Simulation summary

r2SCAN gives an O atom (neighbours Ga at 1.84 Å (which has 4 O), Ga at 1.89 Å (4 O), Zn at 2.01 Å (5 O); 2.53 Å from the defect) at an O vacancy holding one H (charge -1; as H on metal; the missing O was bonded to 2 In and 1 Ga; nearest metals In at 1.6 Å, In at 2.0 Å, In at 2.9 Å, In at 3.5 Å and Ga at 3.5 Å) in amorphous InGaZnO4 of low density (5.24 g/cm³) (remark: not checked against measurements; a learned potential made the glass; metals trap two of the electrons, and in HSE06 such forms are almost never as stable as charge +1; without the cell's charged background, about 0.2 eV higher per unit of positive charge; with the core hole its sign may differ) an initial-state O 1s binding-energy shift (relative to its element's mean in the defect-free film) of 0.06 eV and an initial-state O 1s binding-energy shift (relative to the same atom without the defect) of -0.81 eV.
r2SCAN + transition-state theory with r2SCAN vibrations gives Ti5Si3 (space group P63/mcm) (stoichiometric crystal) (remark: this method missed its lab check on diffusion in compounds; uses lower magnetic states in which it wasn't relaxed; a lower path may exist) a Arrhenius activation energy at 300 °C of the net-transport (not tracer) diffusivity of Si (along c) of 4.13 eV, a log10 of the net-transport (not tracer) diffusivity of Si in cm²/s at 100 °C (along c) of -55.2, a log10 of the net-transport (not tracer) diffusivity of Si in cm²/s at 300 °C (along c) of -35.7, a log10 of the net-transport (not tracer) diffusivity of Si in cm²/s at 400 °C (along c) of -30.3, a prefactor of the net-transport (not tracer) diffusivity of Si (along c) of 4 cm²/s and an activation volume of the net-transport (not tracer) diffusivity of Si (along c) of 0.27 atomic volumes.
CCSD(T)//PBE0-D3(BJ) gives the gas-phase reaction In(OiPr)3 → InH(OiPr)2 + Me2CO (remark: not checked against measurements) a reaction enthalpy at 298 K of 77.4 kJ/mol.
rev-vdW-DF2 gives the reaction TiI4(g) + 10/3 SiH3CH3(g) → TiSi2(s) + 4/3 SiI3CH3(g) + 4 H2(g) + 2 CH4(g) (remark: this method missed its lab check, putting depositions too far uphill) an electronic reaction energy of -1.01 eV, a reaction free energy with each gas at 1 bar (200 °C) of -2.30 eV, a reaction free energy with each gas at 1 bar (300 °C) of -2.56 eV and a reaction free energy with each gas at 1 bar (400 °C) of -2.83 eV.
optB88-vdW//rev-vdW-DF2 predicts that the reaction Rh(cod)Cp(g) + 69/2 H2O2(g) → Rh(s) + 13 CO2(g) + 43 H2O(g) (cod: 1,5-cyclooctadiene) (remark: this method missed its lab check, putting depositions too far uphill) has an electronic reaction energy of -106.73 eV, a reaction free energy with each gas at 1 bar (200 °C) of -120.90 eV, a reaction free energy with each gas at 1 bar (300 °C) of -123.70 eV and a reaction free energy with each gas at 1 bar (400 °C) of -126.42 eV.
r2SCAN gives sp²-bonded amorphous BN with a single Zn interstitial (charge 0, mean over cells' lowest sites) (remark: the glass is a bond-switching model) a Bader charge of Zn of 0.81 e and a net spin moment of 0 μB.
r2SCAN+rVV10//rev-vdW-DF2 gives splitting of CHNC* into co-products CH* and CN* on the (10-11) face of ruthenium (remark: not checked against measurements) a reaction energy (each species adsorbed separately) of -1.68 eV.
RPBE//rev-vdW-DF2 gives the reaction CH* → C* + H* on Al-terminated θ-CuAl2(001) (remark: not checked against measurements) a reaction energy (each species adsorbed separately) of 1.08 eV.
PBEsol + non-self-consistent spin-orbit coupling on rescaled r2SCAN geometries predicts that a freestanding 1.73 nm thick membrane with (0001) surface orientation, made of osmium (Os) (space group P63/mmc) (8 atomic layers) has a density of states at the Fermi level of 0.777 states/(eV atom).
RPBE//r2SCAN+rVV10 gives the removal of one surface atom as GeH2Br(g) on HBr adsorbed on clean Ge(100)-p(2×2) with tilted dimers, 6.3 molecules nm⁻² (1.28 nm² cell) (remark: not checked against measurements; a rebuilt layer, which a real surface needn't reach; an upper bound) a removal energy (at the easiest site found, with any ligands taken from the surface) of 1.86 eV.
r2SCAN+rVV10 gives a 4-atom gold nucleus on the clean AlN(10-10) surface (unreacted with the surface) (remark: this method missed its lab check; a larger cell may hold a lower, longer shape) an energy of the heaped or upright form less the flat-lying form of 0.16 eV.
rev-vdW-DF2 gives the elementary step *SiCl2N(C(CH3)(NCH(CH3)2))(CH(CH3)2) → *SiClN(C(CH3)(NCH(CH3)2))(CH(CH3)2) + *Cl on the Co/Si termination of CoSi2(110) (remark: this method missed its lab check; the saddle has no imaginary mode on a rigid slab) an activation barrier from the adsorbed reactant of 0.32 eV.
LAK on r2SCAN geometries predicts that an In atom (bonded to 6 O at 2.07 to 2.34 Å) in amorphous In-Ga-Zn oxide (In:Ga:Zn = 2:2:1) (defect-free, quenched sample 1) (remark: such values missed their lab check, which had only other elements; a learned potential made the glass; the sign means little, as η is near 1) has a quadrupole coupling C_Q of ¹¹⁵In of -160 MHz.
PBEsol predicts that interstitial Hf in Hf2Si (space group I4/mcm) (remark: not checked against measurements) has an effective formation energy (stoichiometric crystal at 300 °C) of 7.00 eV.
r2SCAN+rVV10 gives an inhibitor layer of aniline (bound by aniline → C6H6N* + H*, opening a bond of the surface) on hydrogen-passivated Si0.5Ge0.5(100)-(2×1) surface with a single H on every dimer atom (1.22 nm² cell, 0.8 molecules per nm²) (remark: this layer may not form) a mean length of the N-Si bonds to the surface of 1.74 Å, a mean Bader charge of a molecule's largest adsorbed fragment of -0.79 e and a change in the cell's dipole moment from the uninhibited surface (positive if its positive end points outward) of 0.04 e Å.
ωB97X-D3(BJ) predicts that the gas-phase ligand exchange Ru(Me-amd)2(CO)2 + Al(CH3)3 → Ru(Me-amd)(CH3)(CO)2 + Al(Me-amd)(CH3)2 (Me-amd: N,N'-dimethylacetamidinate) has a transition-state entropy at 298 K and 1 bar (relative to the separated reactants, singlet path, step 2 of 2) of -236.3 J/(mol K) and a zero-point contribution to the transition-state enthalpy (relative to the separated reactants, singlet path, step 2 of 2) of 13.5 kJ/mol.
PW6B95-D3(BJ)//ωB97X-D3(BJ) predicts that IrCl(CO)3 + HCl → IrHCl2(CO)3 (gas phase, oxidative addition) (remark: the same calculation in ωB97M-V missed its lab check on activation energies) has an activation enthalpy at 298 K (from separated reactants, singlet path) of 88.2 kJ/mol.
HSE06 on r2SCAN geometries gives an In atom (bonded to 6 O at 2.08 to 2.46 Å) in amorphous phase of In-Ga-Zn-O with 10:1:1 cation stoichiometry (defect-free, quenched sample 1) (remark: such values missed their lab check, which had only other elements; a learned potential made the glass; the sign means little, as η is near 1) a quadrupole coupling C_Q of ¹¹⁵In of -209 MHz.
HSE06 gives V_O defect in the interface region of a-Al2O3 on a-In3GaZn2O8 (1.4 Å into the amorphous Al2O3 from interface 2, at a site bonded to 3 Al) (remark: one site in one model; one charge is only metastable; a nearby site is lower; a lower state of another sort isn't counted; includes a wider rearrangement of the stack; a lower structure may be missing; this method missed its lab check) a transition level above valence band of amorphous In3GaZn2O8 (+2/0) of 2.89 eV, a transition level below conduction band of amorphous In3GaZn2O8 (+2/0) of -0.63 eV, a transition level above valence band of amorphous Al2O3 (+2/0) of 3.33 eV and a transition level below conduction band of amorphous Al2O3 (+2/0) of 2.10 eV.
HSE06-D3(BJ)//r2SCAN+rVV10 predicts that the reaction N-H* + Ru(cymene)(chd) → N-Ru(cymene)(chd·H)* (Ru(cymene)(chd) = (1,3-cyclohexadiene)(p-cymene)ruthenium) at a full inhibitor layer of acetylacetone (enol) (bound by Hacac + NH2* → C5H7O2* + NH3; 3.4 per nm²), less one molecule per cell, on a-Si3N4 slab terminated by NH2 (4.3 nm⁻²) and NH (4.3 nm⁻²) (1.16 nm² cell) (remark: not checked against measurements; a higher saddle may lie on the way; a spectator ligand has slipped on or left its metal; crowded by its periodic images; from a constrained structure, not a true saddle; its edge-sharing tetrahedra may be unusually reactive; one patch of a glass that a learned potential made; the slab has a lower form) has an activation barrier (from the adsorbed state) of 4.93 eV.
one-shot HSE06 on r2SCAN+rVV10 orbitals and geometries gives a (100) slab in vacuum with 6 cation layers cleaved from bulk rock-salt MgO (space group Fm-3m) (bare) (remark: not checked against measurements; the k-mesh can miss a band edge) an ionisation energy (mean of both faces) of 6.25 eV, an electron affinity (mean of both faces) of 1.17 eV and a theoretical band gap (counting any surface states) of 5.1 eV.
optB86b-vdW on r2SCAN geometries predicts that dissolved Au in NiSi (space group Pnma) (rich limits set by the pure elements or spontaneous vacancies, ignoring other compounds) (remark: the same calculation in r2SCAN missed its lab check) has an equilibrium activation energy of diffusion by Si vacancies, from its most stable site (Ni-rich) of 2.15 eV and an equilibrium activation energy of diffusion by Si vacancies, from its most stable site (Si-rich) of 3.82 eV.
rev-vdW-DF2 predicts that OH-covered Si-terminated tetragonal MoSi2(112) (1.24 nm² cell) (remark: not checked against measurements; the surface itself rearranges; at best metastable in rev-vdW-DF2) has a mean formation energy per adsorbate (14.5 per nm², against H2O(g) and H2(g)) of -0.98 eV and a mean formation energy per adsorbate (19.4 per nm², against H2O(g) and H2(g)) of -0.79 eV.
transition-state theory on r2SCAN+rVV10 gives the reaction MoCl5 → MoCl4* + Cl* at a full inhibitor layer of (dimethylamino)dimethyl(octyl)silane (bound by SiMe2(nOct)(NMe2) → SiC11H26N* + CH3*; 1.3 per nm²), less one molecule per cell, on clean W(110) (1.48 nm² cell, gas at 10 Pa) (remark: not checked against measurements; from a constrained structure, not a true saddle; other bonds change too; the inhibitors move aside, over an unknown barrier; the product can fall back, so it assumes a further step that takes 1 s; with estimated vibrations) a log10 of the net rate per site in s⁻¹, ignoring competing reactions (250 °C) of 2.1, a log10 of the net rate per site in s⁻¹, ignoring competing reactions (400 °C) of 1.9 and a log10 of the net rate per site in s⁻¹, ignoring competing reactions (550 °C) of 1.7.
PBEsol (partly with r2SCAN force constants) + T-matrix and Boltzmann transport gives a substitutional cobalt impurity in elemental silicon (Si) (charge +1, no free-carrier scattering, 1e20 defects/cm³) (remark: the same calculation in r2SCAN missed its lab check on dopants that give free carriers; from a small supercell, whose images affect the defect strongly; sensitive to a small gap between the defect's levels) a lattice thermal conductivity at 200 K of 112 W/(m K), a lattice thermal conductivity at 400 K of 56.5 W/(m K) and a lattice thermal conductivity at 600 K of 38.6 W/(m K).
HSE06 on r2SCAN+rVV10 geometries gives a (001) superlattice of rutile TiO2 and HfO2 (7 and 1 cation planes in turn, stress-free, space group Pmna) (remark: not checked against measurements) a theoretical band gap of 3.5 eV.
transition-state theory on ωB97M-V//r2SCAN+rVV10 gives tricarbonyl(trimethylenemethane)ruthenium adsorbed on a full inhibitor layer of butylphosphonic acid (bound by BuPO3H2 + OH* → PC4H10O3* + H2O; 5.4 per nm²), less one molecule per cell, on amorphous Al2O3 with 7.2 OH per 100 Å² of surface (1.11 nm² cell) (remark: not checked against measurements; one patch of a glass that a learned potential made; the reference layer relaxed to a lower form; the slab has a lower form; with estimated vibrations) a Arrhenius activation energy of molecular desorption (250 °C) of 0.54 eV, a log10 of the rate constant of molecular desorption in s⁻¹ (150 °C) of 11.1 and a log10 of the rate constant of molecular desorption in s⁻¹ (250 °C) of 12.4.
ωB97M-V without VV10//ωB97X-D3(BJ) gives gaseous AlH(SiMe3) (name: hydrido(trimethylsilyl)aluminium) (remark: not checked against measurements) a mean static electronic polarizability of 17.1 Å³.
r2SCAN+rVV10 gives EtOH adsorbed on bare GaN(10-10) (coverage 1.01 per nm², reacted: split into C2H5O (on Ga) and H (on N), 1 O-H bond opened) (remark: not checked against measurements; other products may be lower) a reactive adsorption energy from the gas (negative if exothermic) of -2.56 eV.
LDA on r2SCAN geometries gives glide on (111) with slip vector 1/2[1-10] in gallium(III) antimonide (GaSb) (space group F-43m) (in the shuffle set, under 3% tensile strain along the plane's normal, counting the work against that constant stress) (remark: not checked against measurements) a unstable stacking fault energy (also relaxed sideways) of 826 mJ/m².
r2SCAN gives the 11 non-hydroxyl O atoms (those within 4 Å of the defect) at interstitial H (charge +1; as a hydroxyl; nearest metals In at 2.5 Å, Zn at 2.5 Å, Zn at 2.5 Å, Zn at 2.7 Å and In at 2.8 Å) in amorphous In-Ga-Zn oxide (In:Ga:Zn = 1:1:4) (remark: not checked against measurements; a learned potential made the glass; includes a lasting rearrangement of the glass; without the cell's charged background, about 0.2 eV higher per unit of positive charge) a mean initial-state O 1s binding-energy shift (relative to the same atoms without the defect) of 0.10 eV.
scalar-relativistic PBE0 predicts that a single gas-phase pair of neutral In and Tl atoms (lowest electronic state found, spin-unrestricted) (remark: unlike r2SCAN's) has a net number of unpaired spins (0.4 Å apart) of 0.00.